DFT results

RbLiZnTe$_{2}$ (P3m1) by PBEsol → K$_{0}$ 26 GPa
V$_{2}$NP (P6$_{3}$/mmc) by PET-OMAD-S (machine-learned potential) → K$_{0}$ 225 GPa
CsRbAuCl (F$\bar{4}$3m) by PET-MAD-S 1.6+D3(BJ) (machine-learned potential) → K$_{0}$ 14 GPa
HfScCu (P4/mmm) by PBEsol → K$_{0}$ 99 GPa
Mg3ZnSe4 (P-43m) by AM05 → K$_{0}$ 50 GPa
HfRhPdAg (Pmmm) by PET-MAD-S 1.6 (machine-learned potential) → K$_{0}$ 164 GPa
WMoGe$_{2}$Si$_{2}$ (Amm2) by PET-OMat-S (machine-learned potential) → K$_{0}$ 181 GPa
Nb5Mo3 (Pmm2) by PBEsol → K$_{0}$ 217 GPa